Calculated properties

| Formula | Space group | Case | Theory | Remark | Result |
|---|---|---|---|---|---|
| lithium vanadium fluoride Li$_2$VF$_6$ | P2/m | - | DFT (r2SCAN) | - | volume 11.0 Å³ per atom |
| yttrium rhodium telluride Y$_9$RhTe$_8$ | R$\bar{3}$ | - | r2SCAN+rVV10 | - | bulk modulus B$_0$ 57 GPa |
| La$_3$BaSbTe$_3$ | P6$_3$mc | - | r2SCAN+rVV10 | the magnetic order is undecided | largest atomic magnetic moment 0.08 Bohr magnetons; saturation magnetisation μ_0M_s 0.01 T; absolute spin polarisation at the Fermi level 19 %; energy advantage of parallel spin alignment over the best alternative arrangement 3 meV per magnetic atom |
| nickel bismuth sulfide Ni$_{26}$Bi$_{15}$S$_{16}$ | Pm | (010) surface plane | RPBE | relaxed again to a volume 11% larger than its try's | hydrogen adsorption energy calculated with the RPBE functional 0.03 eV |